Computed values

Formula  Space group  System  Functional  Result
Li4NCl  R-3m  -  DFT-r2SCAN  theoretical energy gap 2.3 eV
Nb$_{2}$Au$_{3}$  I4/mmm, No. 139  (0 0 1) surface  the study of adsorption in HSE06+D4 (starting from r2SCAN's structures)  HSE06-D4 E$_{ad}$ of H -0.81 eV; HSE06-D4 E$_{ad}$ of N -1.46 eV; HSE06+D4 adsorption energy difference (H minus N) 0.65 eV